| Formula | Symmetry | Functional | Remark | Energy of mixing from CdTe and HgTe in the F-43m structure [meV/atom] |
|---|---|---|---|---|
| Cd3HgTe4 | P-43m | LDA | doubtful: it includes the strain energy of another functional's geometry | 3.137 |
| CdHg3Te4 | P-43m | HSE06 | doubtful: it includes the strain energy of another functional's geometry | 7.552 |
| CdHgTe2 | P-4m2 | r²SCAN | - | 5.046 |